Calculated properties

Si2H6 on monoclinic HfO2(001) after fluorination to 7.6 bridging F per square nanometre, 0.95 intact molecules per nm² | r²SCAN+rVV10 (remark: one of several forms of this termination; the surface is metastable, as it has a lower form) | shortest bond from adsorbate H to surface Hf 2.24 Å | maximum change in Si–H bond length upon adsorption 0.021 Å | largest-magnitude change in Si-Si bond length on adsorption (signed) 0.005 Å